Computed values

## Lu2MnCo2 (Immm)
HISS results
near-Fermi-level density of states (DOS, window half-width ≈ 0.2 eV): 0.432 states/eV per atom
spin polarisation in the vicinity of the Fermi level: 2.20 %
highest spin magnetic moment among all atomic sites: 4.333 Bohr magnetons

## tetragonal PbCdAs₂ (P-4m2), in the CdSnAs₂ lattice
r²SCAN results
near-Fermi-level density of states (DOS, window half-width ≈ 0.2 eV): 0.096 states/eV per atom

## monoclinic RhTa (P2/m)
r²SCAN results
near-Fermi-level density of states (DOS, window half-width ≈ 0.2 eV): 0.884 states/eV per atom
direction-averaged ω_p: 5.278 eV
ρ_0λ averaged over transport directions: 8.019 10⁻¹⁶ Ω m²
energy relative to the P4/mmm phase: 23.52 meV atom⁻¹

## PdNiIn3 (P3m1)
TM results
E_form: -0.35 eV/atom

## tetragonal AgSc₂Cd (P4/mmm), in the CdY₂Ag lattice
HSE06 results
calculated band gap E_g: 0.00 eV

## tetragonal SnPt₂Ti₂Si (P-4m2)
r²SCAN results
G_VRH: 70.18 GPa
Young's modulus E in the Hill approximation: 184.3 GPa
maximum phonon frequency at Γ (simulation cell): 342.0 cm^-1
formation energy referenced to the F-43m phases of TiPtSn and TiPtSi: 24.84 meV atom⁻¹
VRH Poisson's ratio: 0.313
polycrystalline P-wave velocity: 5.194 km/s

## ZrAs2O6F2 (P-3m1), at 2 GPa
evGW@r2SCAN results
calculated band gap E_g: 7.67 eV

## tetragonal GaAgZr₄ (I422), uniaxial ε_[100] = -2.4%, ε_⊥ = 0
HSE06 results
calculated band gap E_g: 0.00 eV

## trigonal Bi₂SrO₆ (P-31m)
GGA-PBEsol results
min. optical phonon freq. at Γ (imag. as negative): 80.80 cm^-1

## rhombohedral ZnHg₂BeTe₄ (R3m)
GGA-PBEsol results
bulk modulus B_0: 46 GPa

## cubic AgCu₄Y (F-43m)
HSE06 results
calculated band gap E_g: 0.00 eV

## rhombohedral Al₆GaAs₅P₂ (R3m)
r²SCAN results
V/N: 22.2 Å³ per atom